DFT results

## orthorhombic hafnium nickel silicide (HfNiSi2) (Pmma, #51), at 12 GPa
optB88-vdW results
average DOS within approximately ±0.2 eV of the Fermi level: 0.477 states/eV per atom

## sudburyite (PdSb) (P63/mmc)
PBEsol results
average DOS within approximately ±0.2 eV of the Fermi level: 0.461 states/eV per atom
⟨vF⟩: 7.579 10⁵ m/s
isotropically averaged Drude plasma energy: 6.777 eV
intraband plasma energy for polarisation parallel to the basal plane: 6.845 eV
ħω_p,c: 6.639 eV
ρ × λ (directional average): 10.15 10⁻¹⁶ Ω m²